{"formula": "SiSn", "sg": "P4122, tetragonal", "case": "+1.8% shear strain between [100] and [001]", "xc": "DFT-HSE06", "computed smallest direct gap [eV]": 0.443, "energy relative to the unstrained cell [meV/atom]": 1.430, "shear stress [GPa]": 0.951}
{"formula": "ScZn3AlO6", "sg": "R3m, rhombohedral", "case": "-1.5% biaxial strain in the (11-20) plane", "xc": "DFT-PBEsol", "computed smallest direct gap [eV]": 2.068}
{"formula": "C8H8N2O2", "sg": "C2/c, monoclinic", "case": "at 1.5 GPa", "xc": "HISS", "computed smallest direct gap [eV]": 3.836}
{"formula": "Y2VAsO8", "sg": "I-4, tetragonal", "xc": "r²SCAN0", "computed smallest direct gap [eV]": 5.706, "median energy of the optical transitions [eV]": 11.25}